Compound  Symmetry  Case  Method  Remark  Result
gas-phase reaction Zr(OMe)4(NMe3) → Zr(OMe)4 + NMe3  -  -  r2SCAN-D4//PBE0-D3(BJ)  not checked against measurements  bond dissociation enthalpy at 298 K 67.9 kJ/mol
a Ge dangling bond (backed by three Ge) near the interface of GeO2 on Ge(001)  -  1.5 Å into the Ge from interface 2, total charge 0, reaction: Ge• + HF → Ge-F + H  RPBE  one path at one site in one model; the released atom ends up bonded, not free; more than one step, with one saddle converged; not checked against measurements  energy of the transition state relative to the neutral dangling bond alone and HF in the gas 1.84 eV
non-crystalline Ga₂O₃  -  O atom (of a hydroxyl; neighbours Ga at 1.89 Å (which has 4 O), Ga at 1.94 Å (5 O); H at 0.998 Å; 1.0 Å from the defect) at an O vacancy holding two H (charge +2; as one H on metal and a hydroxyl; the missing O was bonded to 3 Ga; nearest metals Ga at 1.8 Å, Ga at 1.9 Å, Ga at 2.2 Å, Ga at 2.8 Å and Ga at 2.9 Å)  HSE06 on r2SCAN geometries  such values missed their lab check; a learned potential made the glass  quadrupole coupling C_Q of ¹⁷O 4.85 MHz; field-gradient asymmetry η 0.65
interstitial O in amorphous InGaZnO4 of low density (5.53 g/cm³)  -  at a site where it rests at charge 0 as a peroxide ion, with O bonded to In at 2.29 Å, In at 2.29 Å, and O bonded to In at 2.12 Å, In at 2.22 Å, In at 2.31 Å  DD-PBE0  a learned potential made the glass; not checked against measurements, and a related check on crystals missed; one site in one model  transition level below conduction band (0/-2) 1.69 eV; transition level above valence band (0/-2) 1.79 eV
WOCl₂ adsorbed on Si-terminated t-WSi₂(112)  -  -  optB88-vdW//rev-vdW-DF2  the same calculation in rev-vdW-DF2 missed its lab check on binding energies; some starts fell apart, so it may be short-lived  harmonic free energy of adsorption at 10 Pa (200 °C) -2.47 eV; harmonic free energy of adsorption at 10 Pa (300 °C) -2.17 eV; harmonic free energy of adsorption at 10 Pa (400 °C) -1.87 eV
α-cristobalite SiO2(101) with 4.9 single silanols per nm²  -  loss peak (mostly the O-H stretch of OH bonded to Si; the lower in wavenumber of 2 such) in the infrared difference spectrum (after less before, reacting groups only, field normal to the surface, 20 cm-1 line width) of the step O-SiH2I* + H2O → O-SiH2(OH)* + HI (earlier: SiH2I2 binds at O-H and loses I as HI), 1.6 nm² cell  r2SCAN+rVV10  such values missed their lab check in r2SCAN+rVV10; the product may have lower forms  harmonic wavenumber 3694 cm-1
gaseous Al(C2H5)3  -  10 Pa in 100 Pa of N2  PBE0-D3(BJ)  not checked against measurements  log10 of the equilibrium fraction of formula units that are monomers (100 °C) -0.1; log10 of the equilibrium fraction of formula units that are monomers (200 °C) 0.0; log10 of the equilibrium fraction of formula units that are monomers (300 °C) 0.0; log10 of the equilibrium fraction of formula units that are monomers (400 °C) 0.0
H-passivated Si(111) surface with one H bonded to each top-layer Si  -  band of the rock of CH3 bonded to Si (mixed with the antisymmetric Si-C stretch of CH3 bonded to Si; the 3rd highest in wavenumber of 3 such; 3 modes per cell) at the reacting site after the step Si-H* + SiMe3(NMe2) → Si-SiMe3* + HNMe2, 1.2 nm² cell  rev-vdW-DF2  the product may have lower forms  harmonic wavenumber (intensity-weighted mean) 675 cm-1
gas-phase dissociation La(OMe)2 → La(OMe) + OCH3  -  -  B2GP-PLYP-D3(BJ)//ωB97X-D3(BJ)  not checked against measurements  bond dissociation energy at 0 K 4.65 eV
gaseous WOF  -  name: fluorooxotungsten  binary-encounter-Bethe (BEB) theory on Hartree-Fock orbitals with an ωB97M-V threshold  not checked against measurements; Hartree-Fock's electronic state may differ from DFT's  total electron-impact ionization cross section at 10 eV 0.0481 Å²; total electron-impact ionization cross section at 12 eV 0.260 Å²; total electron-impact ionization cross section at 15 eV 0.816 Å²; total electron-impact ionization cross section at 20 eV 2.11 Å²; total electron-impact ionization cross section at 30 eV 4.12 Å²; total electron-impact ionization cross section at 50 eV 5.88 Å²
one Al atom on a free-standing pristine TiS₂ monolayer with the octahedral 1T structure  -  -  RPBE on r2SCAN+rVV10 geometries  the same calculation in r2SCAN+rVV10 missed its lab check  binding energy (at its deepest site, against the free atom, positive if bound) 2.95 eV; energy relative to the free atom (at the transition state for passing through) -1.05 eV
Ta at the Σ9 (221)[11̄0] symmetric tilt boundary in body-centred cubic Mo  -  substituting for Mo, 1.12 solute atoms per nm²  PBEsol + Landauer transport  the same calculation in r2SCAN missed its lab check on pure metals' clean boundaries; may not be converged  specific resistance added to the clean boundary's -0.063 fΩ m²; specific resistance 0.783 fΩ m²; mean electron reflection probability 49.2 %; Landauer conductance per area 0.6289 ×10¹⁵ S/m²
the reaction AlH(CH3)F* → AlHF* + CH3* on Al/Ir-terminated IrAl(110)  -  -  rev-vdW-DF2  -  Al-C distance in the transition state (breaking bond) 2.68 Å; magnitude of the transition state's imaginary frequency (rigid slab) 185 cm-1; net Bader charge on the adsorbate in the transition state 0.39 e; zero-point correction to the forward barrier -0.04 eV
gaseous SiHFBrI⁺  -  doublet, cation of: bromofluoroiodosilane  ωB97X-D3(BJ)  -  Hirshfeld spin population on the H atom 0.00; Hirshfeld spin population on the F atom 0.00; Hirshfeld spin population on the Br atom 0.28; Hirshfeld spin population on the I atom 0.71
stepped (0001) surface of 4H-SiC (bilayer step height), all other surface sites capped by H  -  reaction PH3(g) → PH2* + H* (dissociative adsorption) at two neighbouring atoms of a step's edge (bare C and bare C), 2.62 nm² cell  r2SCAN+rVV10  -  zero-point correction to the activation barrier (from the adsorbed state) -0.08 eV; zero-point correction to the transition-state energy (relative to the separated reactants) 0.08 eV; zero-point correction to the adsorption energy before reaction 0.17 eV; zero-point correction to the reaction energy (from the separated reactants to the product) 0.19 eV
gaseous VCl2⁻  -  quintet, anion of: vanadium dichloride  B2GP-PLYP-D3(BJ)//ωB97X-D3(BJ)  -  electronic energy of the triplet relative to the quintet 0.51 eV
non-crystalline In-Zn oxide of metal composition In:Zn = 1:3  -  O atom (bonded to 2 In and 2 Zn; 3.01 Å from the defect) at an O vacancy (charge 0; the missing O was bonded to 2 In and 2 Zn; nearest metals In at 1.4 Å, Zn at 2.1 Å, In at 2.7 Å, Zn at 3.2 Å and Zn at 3.3 Å)  LAK on r2SCAN geometries  such values missed their lab check; a learned potential made the glass; includes a lasting rearrangement of the glass  quadrupole coupling C_Q of ¹⁷O 3.55 MHz
2×1-reconstructed Ge(001), otherwise H-terminated  -  reaction GeH2(g) → GeH2* (addition to dangling bonds; the Ge atom bridges the two sites) at the two atoms of one dimer (bare Ge and bare Ge), 2.56 nm² cell  HSE06-D3(BJ)//r2SCAN+rVV10 with a ωB97M-V cluster correction  not checked against measurements  reaction energy (from the separated reactants to the product) -2.41 eV
SiH2(NMe2)2 adsorbed on bare C54-TiSi2(001)  -  coverage 0.64 per nm², intact  r2SCAN+rVV10  not checked against measurements; the thin slab distorts; the surface is metastable, as it has a lower form  adsorption energy (negative if bound) -2.03 eV
gas-phase reaction Bi(OEt)3 → Bi(OH)(OEt)2 + C2H4  -  -  transition-state theory on ωB97M-V//PBE0-D3(BJ)  not checked against measurements  log10 of the high-pressure rate constant in s⁻¹ (200 °C) -14.6; log10 of the high-pressure rate constant in s⁻¹ (300 °C) -9.7; log10 of the high-pressure rate constant in s⁻¹ (400 °C) -6.2
MoO2Cl2 adsorbed on a free monolayer of MoS2, with one top S in 16 missing  -  coverage 0.72 per nm², intact  r2SCAN+rVV10  at best metastable, as a reacted form is lower in r2SCAN+rVV10  deformation energy of the surface 0.00 eV; deformation energy of the adsorbate 0.01 eV; interaction energy of the deformed adsorbate and surface -0.49 eV; nonlocal dispersion term of the adsorption energy -0.33 eV; zero-point energy change on adsorption 0.01 eV; highest harmonic wavenumber of the adsorbate 1030 cm-1
hydroxylated rutile SnO2(110), with 4.7 terminal OH and 4.7 bridging OH per nm²  -  surface O atom (bonded to H and 2 Sn; donating an H bond to O; 0.7 Å below the surface's top heavy atom; one of 6 alike)  HSE06 ΔSCF on r2SCAN+rVV10 geometries  its lab check passed, but had no case like this  core-level O 1s binding energy (from the vacuum level, calibrated to one measured line) 537.33 eV; core-level O 1s binding-energy shift (relative to the substrate's own line) 1.29 eV
SiO₂-covered Si(001) (model #3)  -  regular Si-Si bond with added F (charge -1; 0.4 Å into the Si from the interface; nearest its centre are Si at 0.7 Å, O at 1.1 Å and O at 1.9 Å) in a stack  PBEsol on HSE06 geometries  atoms' shifts narrowly missed their lab check; one small model of the interface; the passivant doesn't stay bonded at the defect; the named bond stays whole, and another breaks  initial-state Si 2p binding-energy shift caused by the defect (one atom 0.7 Å from the defect's centre) -0.26 eV; initial-state O 1s binding-energy shift caused by the defect (one atom 1.1 Å from the defect's centre) -0.29 eV; initial-state O 1s binding-energy shift caused by the defect (one atom 1.9 Å from the defect's centre) -0.31 eV; initial-state Si 2p binding-energy shift caused by the defect (one atom 2.4 Å from the defect's centre) -0.67 eV; initial-state Si 2p binding-energy shift caused by the defect (one atom 2.9 Å from the defect's centre) -0.25 eV; initial-state Si 2p binding-energy shift caused by the defect (one atom 3.2 Å from the defect's centre) -1.38 eV
non-crystalline In–Ga–Zn oxide with [In]:[Ga]:[Zn] = 1:1:4  -  O atom (bonded to 1 In, 2 Ga and 1 Zn at 1.89 to 2.17 Å), defect-free, quenched sample 3  r2SCAN  such values missed their lab check; a learned potential made the glass  quadrupole coupling C_Q of ¹⁷O 1.26 MHz; field-gradient asymmetry η 0.83
non-crystalline In–Ga–Zn oxide with [In]:[Ga]:[Zn] = 2:1:1  -  O atom (bonded to 1 In, 1 Ga and 2 Zn; 3.13 Å from the defect) at an O vacancy holding one H (charge -1; as H on metal; the missing O was bonded to 2 In and 2 Zn; nearest metals Zn at 1.5 Å, In at 2.1 Å, In at 2.2 Å, Zn at 2.4 Å and In at 3.4 Å)  LAK on r2SCAN geometries  such values missed their lab check; a learned potential made the glass; it may ionize in a larger cell; metals trap two of the electrons, and in HSE06 such forms are almost never as stable as charge +1  quadrupole coupling C_Q of ¹⁷O -1.80 MHz
N₂* on Al-terminated θ-CuAl₂(001)  -  -  r2SCAN+rVV10//rev-vdW-DF2  the same calculation in rev-vdW-DF2 missed its lab check on binding energies; the surface itself rearranges  harmonic free energy of adsorption at 10 Pa (200 °C) 0.82 eV; harmonic free energy of adsorption at 10 Pa (300 °C) 1.07 eV; harmonic free energy of adsorption at 10 Pa (400 °C) 1.32 eV
reaction OH* → H* + O* on Si-terminated ZrSi2(021) (axes c < a < b)  -  -  r2SCAN+rVV10//rev-vdW-DF2  the same calculation in rev-vdW-DF2 missed its lab check  activation barrier from the adsorbed reactant 1.22 eV
β-Si3N4  P63/m  Pd on Si's site, net spin 1 μB at charge +1 and 2 μB at charge 0  HSE06 + one-dimensional multiphonon theory  the spin is unsure; such values missed their lab check badly, and real capture can be far faster  direct multiphonon capture cross-section at 300 K (hole capture at charge 0) 5.9e-15 cm²; direct multiphonon capture cross-section at 150 K (hole capture at charge 0) 9.1e-15 cm²; direct multiphonon capture cross-section at 450 K (hole capture at charge 0) 4.4e-15 cm²; direct multiphonon capture coefficient at 300 K (hole capture at charge 0) 6.8e-08 cm³/s; activation energy of the capture cross-section near 300 K (hole capture at charge 0) -0.02 eV
gaseous YI2(OH)  -  name: hydroxodiiodoyttrium  binary-encounter-Bethe (BEB) theory on Hartree-Fock orbitals with an ωB97M-V threshold  not checked against measurements; Hartree-Fock's electronic state may differ from DFT's  total electron-impact ionization cross section at 10 eV 0.130 Å²; total electron-impact ionization cross section at 12 eV 1.97 Å²; total electron-impact ionization cross section at 15 eV 5.18 Å²; total electron-impact ionization cross section at 20 eV 9.27 Å²; total electron-impact ionization cross section at 30 eV 13.7 Å²; total electron-impact ionization cross section at 50 eV 16.2 Å²
CoSi₂(111) without adsorbates, its outer trilayer consisting of one Co plane between two Si planes  -  Si atom (bonded to 2 H and 2 N) of intact adsorbed SiH2(NHtBu)2, coverage 0.91 per nm²  RPBE ΔSCF on r2SCAN+rVV10 geometries  not checked against measurements; at best metastable, as a reacted form is lower  core-level Si 2p3/2 binding-energy shift (relative to Si bonded to 2 H and 2 N in gaseous SiH2(NHtBu)2, after adding the adsorbate-free surface's work function) -0.05 eV
single gas-phase pair of neutral Zn and Sn atoms  -  lowest electronic state found, spin-unrestricted  scalar-relativistic r2SCAN  -  expectation value of S² (2.2 Å apart) 2.01; expectation value of S² (2.4 Å apart) 2.01
bare Mo(110) versus amorphous SiO2 with 4.1 OH per nm²  -  initial uptake of Mo(C6H6)2 after the inhibitor (dimethylamino)trimethylsilane (100 Pa; a layer with a one-molecule gap in each cell wherever it stays), precursor at 10 Pa  transition-state theory on rev-vdW-DF2//r2SCAN+rVV10 (no better than guessing on published processes)  this method missed its lab check on sticking probabilities; first steps on ideal surfaces, not a film's selectivity; one patch of a glass that a learned potential made; the slab has a lower form; this approach missed its lab check on selectivity; uptake on Mo(110) may be too high; uptake on SiO2 is rough  log10 of the uptake rate on Mo(110) over that on SiO2 (150 °C) 23.1